DFT results

We ran DFT (r2SCAN) on the (010) surface of ordered PbS0.2Se0.6Te0.2 (space group #8) (8.7-Å-thick slab) and found that its ionization potential (IP) is 4.84 eV.
We ran DFT (PBEsol) on the (10-10) surface of Y3RuIn3Ge2 (space group #189) (12.5-Å-thick slab) and found that its work function is 3.31 eV.
When the (010) surface of CdSiN2 (space group Pna21) (13.3 Å film) is calculated with r2SCAN+SOC, the electron affinity χ is 3.87 eV.
We ran vdW-DF-cx on FeNi3B2 (space group #5) and found that its average DOS within approximately ±0.4 eV of the Fermi level is 0.707 states/eV per atom, its electron spin polarization in an energy window around E_F is -24.44 % and its largest atomic spin magnetic moment is 1.890 μB.